Computed values

| crystal | space group | theory | Debye temperature derived from elastic moduli [K] |
|---|---|---|---|
| Rb5AgAs2 | R-3m | WC | 139.2 |
| NiPt2Nb | I4/mmm | HSE06 | 378.4 |
| Mo5Hf | Cmmm | r2SCAN | 401.8 |
| AlIn4PAs4 | Imm2 | PBEsol | 268.1 |
| BaPb2Ag3O6 | C2/m | PBEsol | 259.2 |
| In3BAs4 | Cm | r2SCAN | 269.1 |
| Ga6InAs5Sb2 | Imm2 | PET-MAD-S 1.6 (machine-learned potential) | 283.6 |
| TlLaSeTe | P-6m2 | PBEsol | 164.8 |
| CaOF | C2/m | PBEsol+D3(BJ)-ATM | 527.6 |
| Au3Mg | I4/mmm | PBEsol | 198.6 |
| CaSn2S3 | P-3m1 | r2SCAN | 323.1 |
| KIrSe2 | R-3m | optB88-vdW | 253.0 |